First-principles data

Sc4AsSe4 [I4/m] was studied in r2SCAN, where its volume equals 22.5 Å³ per atom. Within r2SCAN, Be3Sc2Th3O12 [Ia-3d] is found to have a volume of 11.7 Å³ per atom. Within r2SCAN, HgBe4TeSe3 [R3m] is found to have a volume of 20.2 Å³ per atom. Within r2SCAN, LaMg2NbN4 [Pmn21] is found to have a volume of 15.0 Å³ per atom.